With r2SCAN, we obtain for La2RhPd4Sb3 (P-4m2) an electrons per atom (filled shells, La 5d) of 2.1, a band centre from the Fermi level (filled shells, La 5d) of -2.47 eV, an electrons per atom (filled shells, La 4f) of 0.2, a band centre from the Fermi level (filled shells, La 4f) of -1.74 eV, an electrons per atom (filled shells, Rh 4d) of 8.5 and a band centre from the Fermi level (filled shells, Rh 4d) of -1.60 eV.

With r²SCAN+rVV10, we obtain for CuNi2Se3 (P21/m) an electrons per atom (filled shells, Cu 3d) of 9.6, a band centre from the Fermi level (filled shells, Cu 3d) of -2.98 eV, an electrons per atom (filled shells, Ni 3d) of 8.7, a band centre from the Fermi level (filled shells, Ni 3d) of -2.25 eV, an electrons per atom (filled shells, Se 4p) of 4.5 and a band centre from the Fermi level (filled shells, Se 4p) of -3.75 eV.

With r²SCAN+rVV10, we obtain for La2Se2S (Cmc21) an electrons per atom (filled shells, La 5d) of 1.8, an electrons per atom (filled shells, La 4f) of 0.2, a band centre from the valence band top (filled shells, La 4f) of -1.53 eV, an electrons per atom (filled shells, Se 4p) of 4.7, a band centre from the valence band top (filled shells, Se 4p) of -2.03 eV and an electrons per atom (filled shells, S 3p) of 4.7.

With r2SCAN, we obtain for Nb2Co2AlSb (I-42d) an electrons per atom (filled shells, Sb 5s) of 1.4, a band centre from the valence band top (filled shells, Sb 5s) of -10.39 eV, an electrons per atom (filled shells, Sb 5p) of 3.5 and a band centre from the valence band top (filled shells, Sb 5p) of -3.80 eV.